[DFT (r2SCAN)] Ir (space group #225), indium on the iridium sublattice at the γus configuration for (111) slip by 1/6[11-2]: Bader charge of In (on the site nearest the fault plane) = 1.01 e, distance from In to its nearest atom (on the site nearest the fault plane) = 2.721 Å, Bader charge of In (far from the fault) = 1.03 e, distance from In to its nearest atom (far from the fault) = 2.758 Å, relaxation volume (far from the fault) = 4.6 Å³
[DFT (r2SCAN)] an extra In atom in amorphous silicon oxycarbide with 9% C and no H, charge 0, mean over cells' lowest sites (remark: the glass is a bond-switching model; charge or spin leaves the guest in some cells): Bader charge of In = 0.72 e, net spin moment = 1 μB
[r2SCAN on r2SCAN+rVV10 geometries] Si(111) slab with every first-layer Si singly terminated by Cl, In atom (in C2H6In; bonded to 2 C, and to Cl of the surface) of reacted InMe3 (split into C2H6ClIn (with Cl from the slab, with no bond to the surface) and CH3 (on Si)), coverage = 0.87/nm2 (remark: other products may be lower): Bader charge of In (ground state) = 1.29 e, Bader charge of In (with the core hole, counting its charge) = 1.67 e, adsorbate's gain of Bader electrons with the core hole (which overstates the charge transfer) = 0.26
[DFT (r2SCAN)] Re (space group #194), substitutional In solute on the Re site at the (0001) deformation fault (I2): Bader charge of In (on the site nearest the fault plane) = 0.42 e, distance from In to its nearest atom (on the site nearest the fault plane) = 2.84 Å, Bader charge of In (far from the fault) = 0.32 e, distance from In to its nearest atom (far from the fault) = 2.805 Å, relaxation volume (far from the fault) = 4.1 Å³
[r2SCAN on r2SCAN+rVV10 geometries] bare a-InGaZnO4, surface In atom (bonded to 4 O, and to O of the adsorbate; 1.2 Å below the adsorbate-free surface's top heavy atom) beside intact adsorbed RuO4, coverage = 0.86/nm2 (remark: one small patch, and a learned potential made the glass): Bader charge of In (ground state) = 1.88 e, Bader charge of In (with the core hole, counting its charge) = 2.33 e
[DFT (r2SCAN)] cubic In2O3, Y incorporated on the In sublattice, charge 0, on the In site with 6 O at 2.13 to 2.23 Å, atom: In with 6 O at 2.13 to 2.23 Å, 5.1 Å from the defect: Bader charge of In (ground state) = 1.93 e, change in the Bader charge of In (from the perfect crystal) = 0.00 e
[r2SCAN on r2SCAN+rVV10 geometries] gaseous indium trichloride (InCl3), In atom (bonded to 3 Cl), isolated-molecule calculation: Bader charge of In (ground state) = 1.59 e, Bader charge of In (with the core hole, counting its charge) = 1.96 e
[r2SCAN+rVV10] one In atom on substrate-free monolayer 1H-WSe2 with an isolated O_Se point defect in the top Se sublayer, adatom binding site reached from the lower side: Bader charge of In = 0.66 e, shortest In-Se distance = 2.96 Å
[r2SCAN+rVV10] one In atom on substrate-free monolayer 1H-MoTe2 with an isolated O_Te point defect in the top Te sublayer, adatom binding site reached from the lower side: Bader charge of In = 0.54 e, Hirshfeld moment of In = 0.01 μB, net spin moment = 1 μB, shortest In-Te distance = 3.11 Å
[DFT (r2SCAN)] rutile SnO2, In incorporated on the Sn sublattice complexed with an O-site vacancy, charge +1, atom: In with 5 O at 2.05 to 2.13 Å, part of the defect: Bader charge of In (ground state) = 1.94 e
[DFT (r2SCAN)] Cu (space group #225), cleavage along a (111) plane doped with In at Cu sites, 4.52 In atoms/nm² (1 per 4 primitive surface cells), charge-neutral supercell, cleaved between atomic layers 2.06 Å apart, In on the relaxed cleavage surface: Bader charge of In = 0.36 e, shortest In-Cu distance = 2.623 Å, height of In above the outermost host atom = 0.70 Å
[r2SCAN on r2SCAN+rVV10 geometries] bare RuAl(110), In atom (in CH3In; bonded to C, and to 2 Ru and 2 Al of the surface) of reacted InMe3 (split into CH3In (on Al and Ru) and 2 × CH3 (on Al and Ru)), coverage 1.00 per nm² (remark: other products may be lower): Bader charge of In (ground state) = 0.60 e, Bader charge of In (with the core hole, counting its charge) = 0.54 e, adsorbate's gain of Bader electrons with the core hole (which overstates the charge transfer) = 1.05
[DFT (r2SCAN)] zinc-blende InP, interstitial P, charge -1, atom: In with 4 P at 2.46 to 2.59 Å, 2.5 Å from the defect: Bader charge of In (ground state) = 0.78 e, change in the Bader charge of In (from the perfect crystal) = -0.04 e
[rev-vdW-DF2] one In atom on free-standing monolayer 1H-TaS2 with two S vacancies, one in each face and as close as they can be, where it lands: Bader charge of In = 0.53 e, Hirshfeld moment of In = 0.17 μB, net spin moment = 1.68 μB, shortest In-Ta distance = 3.42 Å
[DFT (r2SCAN)] CuAu-I ordered InGaAs2 (space group #115), As-site vacancy complexed with H in an interstitial position, In and Ga in alternate (001) planes (the real alloy is mostly random), charge 0, atom: In with 3 As at 2.67 to 2.78 Å and 1 In at 2.97 Å, 2.2 Å from the defect (remark: the vacancy's electrons may be shared out unevenly): Bader charge of In (ground state) = 0.55 e, change in the Bader charge of In (from the perfect crystal) = -0.16 e
[DFT (r2SCAN)] indium interstitial in methylated silica glass (SiCOH) with two methyls per three silicon atoms, q = +1, mean over supercells (remark: the glass is a bond-switching model): Bader charge of In (at the start of migration) = 0.91 e, net spin moment (at the start of migration) = 0 μB, distance from In to its nearest atom (at the start of migration) = 2.67 Å, strain energy of the glass (at the start of migration) = 0.30 eV
[DFT (r2SCAN)] NiSi (space group #62), In_i migration, b is the shortest and c the longest lattice vector: Bader charge of In (at the transition state) = 0.66 e, magnetic moment of In (at the transition state) = 0.0 μB, relaxation volume (at the transition state) = 27.3 Å³, shortest In-Ni distance (at the transition state) = 2.41 Å, shortest In-Si distance (at the transition state) = 2.53 Å
[DFT (r2SCAN)] CdTe (space group F-43m), In on Cd's site at the intrinsic stacking fault on (111), charge +1: Bader charge of In (on the site nearest the fault plane) = 0.87 e, distance from In to its nearest atom (on the site nearest the fault plane) = 2.829 Å, Bader charge of In (far from the fault) = 0.87 e, distance from In to its nearest atom (far from the fault) = 2.828 Å
[r2SCAN+rVV10] one In adatom on free-standing monolayer h-BN with a Stone-Wales defect, as adsorbed, incident from above (remark: the atom heals the defect): Bader charge of In = 0.06 e, Hirshfeld moment of In = 0.81 μB, net spin moment = 1 μB, shortest In-N distance = 2.98 Å, shortest In-B distance = 3.27 Å
[DFT (r2SCAN)] In atom dissolved interstitially in amorphous Si4O5N2, q = +1, mean over supercells (remark: a learned potential made the glass): Bader charge of In (at the transition state of migration) = 0.88 e, net spin moment (at the transition state of migration) = 0 μB, distance from In to its nearest atom (at the transition state of migration) = 2.33 Å, strain energy of the glass (at the transition state of migration) = 1.44 eV
[DFT (r2SCAN)] In atom dissolved interstitially in amorphous SiO2, q = +1, mean over supercells (remark: a learned potential made the glass): Bader charge of In (at the start of migration) = 0.92 e, net spin moment (at the start of migration) = 0 μB, distance from In to its nearest atom (at the start of migration) = 2.76 Å, strain energy of the glass (at the start of migration) = 0.25 eV
[DFT (r2SCAN)] ZnSe (space group #216), In_Zn at the ISF on the (111) plane, q = +1: Bader charge of In (on the site nearest the fault plane) = 1.17 e, distance from In to its nearest atom (on the site nearest the fault plane) = 2.591 Å, Bader charge of In (far from the fault) = 1.16 e, distance from In to its nearest atom (far from the fault) = 2.589 Å
[r2SCAN+rVV10] one In atom on suspended graphene with a H-saturated double vacancy, each of its 4 edge atoms bearing one H, at its final position after adsorption: Bader charge of In = 0.62 e, shortest In-C distance = 2.62 Å
[DFT (r2SCAN)] In atom dissolved interstitially in amorphous Ta36Si14N50, initial guess: largest voids, structure relaxed, mean across sites (remark: a learned potential made the glass): Bader charge of In (at the easiest hop's saddle) = 0.76 e, Bader volume of In (at the easiest hop's saddle) = 17.9 Å³, magnetic moment of In (at the easiest hop's saddle) = 0.0 μB, distance from In to its nearest atom (at the easiest hop's saddle) = 2.24 Å
[DFT (r2SCAN)] sp²-bonded amorphous BN with a single In interstitial, q = +1, mean over supercells (remark: the glass is a bond-switching model): Bader charge of In (at the transition state of migration) = 0.80 e, net spin moment (at the transition state of migration) = 0 μB, distance from In to its nearest atom (at the transition state of migration) = 2.36 Å, strain energy of the glass (at the transition state of migration) = -0.28 eV
[DFT (r2SCAN)] AlAs (space group #216), In_Al at the ISF on the (111) plane, q = 0: Bader charge of In (on the site nearest the fault plane) = 0.85 e, distance from In to its nearest atom (on the site nearest the fault plane) = 2.607 Å, Bader charge of In (far from the fault) = 0.84 e, distance from In to its nearest atom (far from the fault) = 2.603 Å, relaxation volume (far from the fault) = 9.7 Å³
[r2SCAN+rVV10] In/1H-MoS2 free-standing monolayer with a four-S vacancy cluster made of two adjacent empty columns (one In atom), at its final position after adsorption: Bader charge of In = 0.56 e, Hirshfeld moment of In = 0.01 μB, net spin moment = 1 μB, shortest In-Mo distance = 3.31 Å
[r2SCAN+rVV10] one In atom on free-standing monolayer GaSe with one Se vacancy in the upper face, where it lands from below: Bader charge of In = 0.66 e, Hirshfeld moment of In = 0.00 μB, net spin moment = 1 μB, shortest In-Se distance = 3.03 Å
[DFT (r2SCAN)] Mo (space group #229), indium on the molybdenum sublattice at the γus configuration for (112) slip by 1/2[11-1]: Bader charge of In (on the site nearest the fault plane) = -0.11 e, distance from In to its nearest atom (on the site nearest the fault plane) = 2.762 Å, Bader charge of In (far from the fault) = -0.08 e, distance from In to its nearest atom (far from the fault) = 2.805 Å, relaxation volume (far from the fault) = 3.9 Å³
[DFT (r2SCAN)] BN (space group #216), In_B at the ISF on the (111) plane, q = 0: Bader charge of In (on the site nearest the fault plane) = 1.70 e, distance from In to its nearest atom (on the site nearest the fault plane) = 1.915 Å, Bader charge of In (far from the fault) = 1.68 e, distance from In to its nearest atom (far from the fault) = 1.913 Å, relaxation volume (far from the fault) = 15.9 Å³
[r2SCAN+rVV10] one In atom on substrate-free monolayer 1H-MoSe2 with an isolated O_Se point defect in the top Se sublayer, adatom binding site reached from the lower side: Bader charge of In = 0.65 e, Hirshfeld moment of In = 0.02 μB, net spin moment = 1 μB, shortest In-Se distance = 2.95 Å
[r2SCAN on r2SCAN+rVV10 geometries] β-Si3N4 (0001) surface without adsorbates, In atom (bonded to 2 C, and to N of the surface) of intact adsorbed InMe3, coverage = 0.67/nm2 (remark: the surface is metastable, as it has a lower form; partly dissociated, with a bond stretched by over 18%; at best metastable, as a reacted form is lower): Bader charge of In (ground state) = 1.30 e, Bader charge of In (with the core hole, counting its charge) = 1.67 e, adsorbate's gain of Bader electrons with the core hole (which overstates the charge transfer) = 0.25